First-principles data

formula & system & functional & remark & result \\
\hline
self-trapped holes (a peroxide at charge +2) in amorphous InGaZnO4 (cooled at 270 K/ps) & on atoms near (within a few Å) an O site at the VBM, original bonds O–Zn 1.94 Å, O–Zn 1.99 Å, O–Zn 2.00 Å, O–In 2.22 Å, E$_{F}$ at CBM, referenced to the defect-free film & r2SCAN & a learned potential made the glass; not checked against measurements, and a related check on crystals missed; one site in one model & formation energy of the defect in the +2 charge state 2.35 eV \\
atomically adsorbed hydrogen on I-covered RuAl(100) (Al-terminated, initial I coverage 5.6 per nm²) & in-plane cell area 1.07 nm² & r²SCAN+rVV10//rev-vdW-DF2 & the same calculation in rev-vdW-DF2 missed its lab check on clean surfaces & formation energy relative to H$_{2}$(g) -0.33 eV; adsorption energy difference from the bare surface (positive if weaker) -0.23 eV \\